When a film of RbHoS2(10-14) [R-3m] on SiC(110) [F-43m] is calculated with r²SCAN+rVV10 with HSE06 band edges (remark: 4f levels left out), the ΔE_v (film relative to the substrate) is -0.544 eV and the ΔE_c (film relative to the substrate) is 0.388 eV. When a film of InGa3N4(010) [Cm] [wurtzite (11-20)] on MgGeN2(010) [Pna2_1] is calculated with r²SCAN+rVV10 with HSE06 band edges, the ΔE_v (film relative to the substrate) is 0.922 eV and the ΔE_c (film relative to the substrate) is -1.06 eV. We ran r²SCAN+rVV10 with HSE06 band edges on a film of HfSe3(10-1) [P2_1/m] on TiNiSn(110) [F-43m] and found that its ΔE_v (film relative to the substrate) is 0.488 eV and its ΔE_c (film relative to the substrate) is 0.719 eV. We ran r²SCAN+rVV10 with HSE06 band edges on a film of KLaO2(0001) [R-3m] on Ge2As2Te5(0001) [P-3m1] and found that its ΔE_v (film relative to the substrate) is -0.295 eV and its ΔE_c (film relative to the substrate) is 4.38 eV. When a film of SrZn2As2(0001) [P-3m1] on ZnS(110) [F-43m] is calculated with r²SCAN+rVV10 with HSE06 band edges, the ΔE_v (film relative to the substrate) is 1.52 eV and the ΔE_c (film relative to the substrate) is -0.792 eV. We ran r²SCAN+rVV10 with HSE06 band edges on a film of BaMg2P2(10-11) [P-3m1] on CsPbBr3(100) [Pm-3m] and found that its ΔE_v (film relative to the substrate) is 0.348 eV and its ΔE_c (film relative to the substrate) is 1.08 eV. We ran r²SCAN+rVV10 with HSE06 band edges on Imma Zn2SnO4(001) [spinel (100)] on Fm-3m SrS(100) and found that its ΔE_v (film relative to the substrate) is -1.22 eV and its ΔE_c (film relative to the substrate) is -1.82 eV. We ran r²SCAN+rVV10 with HSE06 band edges on a film of CuGaS2(101) [I-42d] on InGaP2(100) [P-4m2] [zincblende (110)] and found that its ΔE_v (film relative to the substrate) is -0.299 eV and its ΔE_c (film relative to the substrate) is 0.104 eV.